Simulation summary

formula, symmetry, functional, polycrystalline shear modulus in the Voigt-Reuss-Hill approximation [GPa], E_Hill [GPa], c11 [GPa], c12 [GPa], c13 [GPa], c33 [GPa]
Al2ScN3, I-4m2, SevenNet-0 (machine-learned potential), 69.19, 184.6, 315.6, 79.38, 160.4, 239.3
AlGa2PN2, I-4m2, PBEsol, 77.50, 196.9, 277.9, 56.28, 112.3, 176.8